Relaxed structures from a DFT study of the gas-phase protolysis SiHCl(NH2)2 + NH3 → SiH(NH2)3 + HCl

They can include metastable forms and fragments. Learned potentials proposed many of the starting structures.

An intermediate (1 Cl, 8 H, 3 N and 1 Si atoms, singlet), relaxed in ωB97X-D3(BJ):
13
pbc="F F F"
N -0.048 1.359 -1.074
H 0.875 1.208 -1.463
H -0.643 1.945 -1.638
Si -0.695 0.148 -0.084
H -2.052 0.571 0.334
N -0.739 -1.511 -0.417
H -1.58 -1.954 -0.75
H 0.115 -1.953 -0.734
Cl 2.397 -0.679 -0.438
N 0.392 0.228 1.405
H 1.334 -0.107 0.938
H 0.514 1.165 1.78
H 0.131 -0.419 2.143
